Simulation summary

Formula & Symmetry & Method & Result \\
\hline
La2NiGa7 & P-4m2 & DFT (r2SCAN) & formation energy -0.59 eV/atom \\
La2PdCu & No. 38 & DFT (r2SCAN) & resistivity times mean free path along worst axis 16.5 ×10⁻¹⁶ Ω m² \\